Computed values

ScCoF6 in R-3 by BEEF-vdW (remark: doubtful: the average over energy may be far from the value at the Fermi level itself, and can even change the other way) -> density of states within about 0.2 eV of the Fermi level 0.664 states/eV per atom
CrFe4Rh in F-43m, +2.25% biaxial strain in the (001) plane by LDA (remark: doubtful) -> density of states within about 0.2 eV of the Fermi level 0.949 states/eV per atom, spin polarisation near the Fermi level 25.35 %, largest spin moment on one atom 1.679 μB, magnetocrystalline anisotropy (positive for an easy axis) -0.032 meV/atom, magnetocrystalline anisotropy per volume (positive for an easy axis) -0.459 MJ/m³, orbital moment of the most magnetic element 0.013 μB
SbInPAs in R3m, pressurized to 4 GPa by r2SCAN+rVV10 -> density of states within about 0.2 eV of the Fermi level 0.200 states/eV per atom, mean Fermi velocity 5.842 10⁵ m/s
PtCo6Rh in P-6m2 by LDA -> density of states within about 0.2 eV of the Fermi level 0.961 states/eV per atom, spin polarisation near the Fermi level -21.37 %, largest spin moment on one atom 1.715 μB
Ca5Cd4Al in P4/mmm by r2SCAN+SOC (remark: doubtful) -> density of states within about 0.2 eV of the Fermi level 0.570 states/eV per atom
Cu2Te3 in R-3m by rVV10 -> density of states within about 0.2 eV of the Fermi level 0.608 states/eV per atom
GaSrBa2O in P4/mmm by HSE06 -> density of states within about 0.2 eV of the Fermi level 0.518 states/eV per atom, shear modulus (Hill average) 21.97 GPa, Young's modulus (Hill average) 54.43 GPa, elastic constant C11 58.37 GPa, elastic constant C12 10.26 GPa, elastic constant C13 28.98 GPa
cubic perovskite NbSrO3, biaxial ε∥ = +1.6%, (111) plane by r2SCAN -> density of states within about 0.2 eV of the Fermi level 0.246 states/eV per atom, energy relative to the unstrained cell 5.425 meV/atom, mean in-plane stress, positive in tension 4.289 GPa